Calculated properties

Q: What does vdW-DF give for a Mg_i^{×} center in monoclinic MgCd4HgTe6 in Cm (vs. pure elements, 36 atoms/cell) (remark: doubtful: it includes the strain energy of another functional's geometry)?
A: The defect formation energy is 0.11 eV.